Computed values

1. two WSSe layers sliding from AbA BcB to AbA CaC stacking, the top one Se-W-S and the bottom one S-W-Se from below, out-of-plane pressure of 1 GPa, stacking labeled bottom to top, anions in uppercase: rev-vdW-DF2 (remark: the same calculation in r2SCAN+rVV10 missed its lab check; sensitive to the choice of valence shells) Frenkel–Kontorova width of a shear-type domain wall 3.65 nm